According to a mean-field microkinetic model on rev-vdW-DF2 (worse than guessing on published processes), thermal ALD of Ni on Ni(111) cycling Ni(dmap)2 (step 1), HI (step 2) and H2 (step 3) (doses: 10 Pa for 2 s then 100 Pa for 10 s then 100 Pa for 10 s, with 5 s purges, dmap: 1-dimethylamino-2-propoxide) (remark: this model missed its lab check; may miss an oxide, with no Hubbard U; the model has no sink for the precursor's carbon, so any that stays limits growth; by-products leave only because the model's crowding weakens their binding; self-limited growth) has a net Ni growth per cycle (200 °C) of 10 atoms/nm² and a net Ni growth per cycle (300 °C) of 15 atoms/nm².